DFT results

crystal & space group & case & theory & remark & result & experiment \\
\hline
WTiAl₁₀ & P312, no. 149 & - & PBE & doubtful & density of states within about 0.4 eV of the Fermi level 0.476 states/eV per atom & - \\
SnSi11 & C222 & at 6 GPa & PBEsol & - & density of states within about 0.4 eV of the Fermi level 0.354 states/eV per atom & - \\
NiAs-type MnSb & P6₃/mmc, no. 194 & ferromagnetic configuration & PBEsol & - & density of states within about 0.4 eV of the Fermi level 0.656 states/eV per atom; spin polarisation near the Fermi level -14.44 %; largest spin moment on one atom 3.395 μB & MnSb (P63/mmc): ordered moment 3.3 μB (powder, for Mn, 293 K, form factor extrapolated to H = 0, neutron diffraction) \\
RhCo₃Ni₄Al₈ & P4/mmm, no. 123 & -1.2% uniaxial strain parallel to [001] & LDA & - & density of states within about 0.4 eV of the Fermi level 0.506 states/eV per atom; energy relative to the unstrained cell 0.581 meV/atom; uniaxial stress, positive in tension -1.223 GPa & - \\
Nb3Mo3Co7 & R3m & - & LDA & - & density of states within about 0.4 eV of the Fermi level 1.175 states/eV per atom & - \\
Ta₅NbN₆ & Pmm2, no. 25 & - & rev-vdW-DF2 & - & density of states within about 0.4 eV of the Fermi level 0.071 states/eV per atom & - \\
RuCoNi2Si8 & P2/m & - & r2SCAN+rVV10 & - & density of states within about 0.4 eV of the Fermi level 0.263 states/eV per atom & - \\
NbWMo₂S₈ & Pmm2, no. 25 & +3% shear, axes [100] and [001] & r2SCAN+rVV10 & - & density of states within about 0.4 eV of the Fermi level 0.269 states/eV per atom & - \\
simple cubic Sn & - & initial space group: Pm-3m & optB88-vdW & - & density of states within about 0.4 eV of the Fermi level 0.640 states/eV per atom & - \\
PtNi2GeSi2 & Pm & on the lattice of CoNi2GeSi2 & PBEsol & - & density of states within about 0.4 eV of the Fermi level 0.258 states/eV per atom & - \\
ordered WTaSe₃.₅Te₀.₅ & P3m1, no. 156 & - & r2SCAN+rVV10 & - & density of states within about 0.4 eV of the Fermi level 0.370 states/eV per atom & - \\
RuPtIr₄Si₆ & I-42m, no. 121 & lattice parameters set to RuPtNi₄Si₆ values & PBEsol & - & density of states within about 0.4 eV of the Fermi level 0.480 states/eV per atom & - \\
TaW₃Si₈ & I4/mmm, no. 139 & +1% uniaxial strain parallel to [001] & PBEsol & - & density of states within about 0.4 eV of the Fermi level 0.233 states/eV per atom & - \\
TaGe & Cmmm, no. 65 & - & PBE & - & density of states within about 0.4 eV of the Fermi level 0.837 states/eV per atom & - \\
ordered Ga₂.₅Al₂.₅C₃As & P3m1, no. 156 & +1% (0001) biaxial strain & PBEsol & - & density of states within about 0.4 eV of the Fermi level 0.103 states/eV per atom; mean in-plane stress, positive in tension 2.788 GPa & - \\
CaMn₂Se₄ & Fd-3m, no. 227 & - & PBEsol & - & density of states within about 0.4 eV of the Fermi level 0.502 states/eV per atom; spin polarisation near the Fermi level 89.21 %; largest spin moment on one atom 3.812 μB & - \\